Calculated properties

formula	symmetry	functional	remark	highest optical phonon frequency at Γ [1/cm]
Ti₆WMoC₄	R3m, no. 160	PBEsol	without LO-TO splitting	761